Simulation summary

When Ag6NiF12 (No. 148) is calculated with hybrid DFT (HSE06), the computed energy gap for one spin direction is 4.26 eV.

When V3F10 (No. 51) is calculated with hybrid DFT (HSE06), the computed energy gap for one spin direction is 6.53 eV.

When Ag3MnF8 (R-3) is calculated with hybrid DFT (HSE06), the computed energy gap for one spin direction is 3.69 eV.

We ran hybrid DFT (HSE06) on NaSrPu2Te4 (No. 10) and found that its computed energy gap for one spin direction is 2.39 eV.

When AgMnF5 (No. 2) is calculated with hybrid DFT (HSE06), the computed energy gap for one spin direction is 4.76 eV.

When CsK2(CO3)2 (No. 12) is calculated with hybrid DFT (HSE06), the computed energy gap for one spin direction is 6.02 eV.

We ran hybrid DFT (HSE06) on SrYNiO4 (No. 107) and found that its computed energy gap for one spin direction is 3.59 eV.

We ran hybrid DFT (HSE06) on Ag2MnS3 (No. 9) and found that its computed energy gap for one spin direction is 3.23 eV.